Calculated properties

CsK4BaMg8Ga8(NO)F48·2H2O [P1], (1-10) surface by DFT (r2SCAN) (remark: perhaps lowered by a distortion) -> surface energy 0.56 J/m²
RhB(116) slab [I41md, #109] by DFT (r2SCAN) -> surface energy 1.63 J/m²
BaLa2O4 [P2/m, #10] by DFT (r2SCAN) -> density 5.35 g/cm³, cohesive energy 6.28 eV/atom
TeS2 [C2], (100) surface by r2SCAN+rVV10 -> ionization energy 5.58 eV
SrO [Pm-3m, #221] by the RPA on formation and cohesion (on r2SCAN's orbitals) -> cohesive energy by the RPA 4.64 eV per atom, formation energy by the RPA -2.65 eV per atom; vs expt.: SrO (Fm-3m): cohesive energy 5.2 eV per atom; SrO (NaCl type, Fm-3m): formation enthalpy -592 kJ/mol, or -3.068 eV/atom (298 K)
VSb2Se7 [P-1, #2] by r2SCAN+rVV10 -> formation energy -0.35 eV per atom
CuAu5Se3 [P-3m1] by r2SCAN+rVV10 -> volume 23.5 Å³ per atom
K16LiCaV8Mn6H48 [Fm-3m] by r2SCAN+rVV10 -> computed band gap 0.00 eV
FeAs2O4 [P42/mbc, #135] by r2SCAN+U+rVV10 -> bulk modulus 66 GPa
NiPd3Cu2 [P4/mmm, #123] by DFT (PBEsol) -> volume 12.9 Å³ per atom
SiAs2S5 [R-3m, #166] by r2SCAN+rVV10 -> magnetic moment 0.00 μB per atom
GaRhF6 [R-3, #148] by DFT (r2SCAN) -> formation energy -2.33 eV per atom